DFT results

* NaMoSi2O6 [I41/acd]: r²SCAN enthalpy of formation -2.55 eV/atom
* BiAgLi2 [Cmcm, No. 63]: r²SCAN enthalpy of formation -0.37 eV/atom
* Ca5B2N4(N3)3 [R-3m]: GGA-PBE enthalpy of formation -0.58 eV/atom
* Zr5Pb [P-62m]: r²SCAN enthalpy of formation -0.09 eV/atom
* chalcopyrite AgTlS2: r2SCAN+rVV10 enthalpy of formation -0.20 eV/atom
* MgLi4O3 [C222_1, No. 20]: r²SCAN enthalpy of formation -2.14 eV/atom
* CaBeO4H4 [Cc, No. 9]: r2SCAN+rVV10 enthalpy of formation -1.91 eV/atom
* SeO2 [Cccm]: r2SCAN+rVV10 enthalpy of formation -0.71 eV/atom; vs experimental value: SeO2 (P42/mbc): formation enthalpy = -230 kJ/mol (298 K)
* ZrGe2O6 [C2/m, No. 12]: HSE enthalpy of formation -2.27 eV/atom
* ReMo2W2C5 [C2, No. 5], no spin: GGA-PBE enthalpy of formation -0.11 eV/atom
* Mn4YB [P6/mmm, No. 191]: r²SCAN enthalpy of formation -0.15 eV/atom
* Mn2ZnGe [I4/mmm]: r²SCAN enthalpy of formation -0.12 eV/atom
* MgNiGa [Cmcm]: r²SCAN enthalpy of formation -0.35 eV/atom
* PtPbBa2O6 [Fm-3m, No. 225]: GGA-PBE enthalpy of formation -1.51 eV/atom
* Bi2YNaK2 [P-4m2, No. 115]: r2SCAN+rVV10 enthalpy of formation -0.71 eV/atom
* Ti3N [P6_322, No. 182]: r²SCAN enthalpy of formation -1.08 eV/atom